When a Zn atom (neighbours O at 2.03, 2.06, 2.09, 2.10 and 2.18 Å; nearest metal Zn at 2.82 Å) in InGaZnO4 (amorphous, quench rate = 3 K/ps) (defect-free, quenched sample 8) is calculated with LAK ΔSCF on r2SCAN geometries (remark: not checked against measurements; a learned potential made the glass), the core-level Zn 2p binding-energy shift (relative to its element's mean in the defect-free film) is -0.23 eV.